Computed values

Sc5Ru4In intermetallic (P4/mmm), (1 0 1) surface, 12.6 Å thin film by HSE06 (remark: doubtful: it includes the strain energy of another functional's geometry) => surface formation energy 2.06 J/m²
Ta2VMo3 (P4/mmm), (101) surface, 9.0 Å film by r²SCAN+SOC (remark: doubtful: it includes the strain energy of another functional's geometry) => surface formation energy 3.24 J/m²